interstitial H near the SiO₂/4H-SiC interfaces on both polar faces, 7.0 Å into the 4H-SiC from interface 2, the C face, (000-1), of 4H-SiC against SiO2, bonded to 1 C + 1 Si at charge +1, bonded to 4 Si at charge -1
functional: r2SCAN
remark: one site in one model; the same calculation in HSE06 missed its lab check
+1/-1 trap level above the valence band edge of 4H-SiC: 1.39 eV